Calculated properties

* Ba2TlPCl2 (P-6m2), -2.25% uniaxial strain along [1-100], other dimensions held: GW (G₀W₀@LDA) calculated band gap 1.41 eV
* C6H10O3 (P3_2): HSE06+D3(BJ) calculated band gap 6.39 eV
* MgCN2 (R-3m), -1% uniaxial strain along [0001]: r²SCAN calculated band gap 4.39 eV
* CH3Br (P2_1/c): rVV10 calculated band gap 4.03 eV
* Al2CaSiO6 (Cc): HSEsol calculated band gap 6.53 eV
* ordered Mg0.8Zn0.2Se0.4Te0.6 (Cm): HSE06 calculated band gap 2.48 eV
* ZnAg2GeS2Se2 (Fmm2), in the Ag2CdGeS2Se2 lattice: GW (G₀W₀@r2SCAN) calculated band gap 0.90 eV
* PdO2F (C222_1), in the NiO2F lattice: GGA-PBEsol calculated band gap 0.00 eV
* calcite-type aluminium orthoborate (R-3c): TPSS calculated band gap 6.07 eV
* C8H6O2 (P2_1/c): PBE0 calculated band gap 4.38 eV
* NpSi2 (C2/c), +3% biaxial strain in the (010) plane, other dimensions held: N12 calculated band gap 0.00 eV
* ordered RuPSe0.5S0.5 (P2_1): HSE06 calculated band gap 1.16 eV
* AlGa2BiN4 (Ama2): revPBE0 calculated band gap 1.69 eV
* C3Se8 (P-1): M05 calculated band gap 2.73 eV
* KNa2Cl3 (P-3m1): r²SCAN calculated band gap 5.84 eV
* Cd3SbCl3 (Pm): HSE06 calculated band gap 1.32 eV